Calculated properties

Formula & Case & Theory & Remark & W-F distance at the transition state (a bond that the reaction breaks) [Å] & Lower bound on the transition state's imaginary frequency [cm-1] \\
\hline
bare TiN film surface, (100) orientation & reaction WF6 → WF5* + F* (dissociative adsorption), 1.16 nm² cell & r²SCAN+rVV10 & its electronic state is in doubt & 2.82 & 134 \\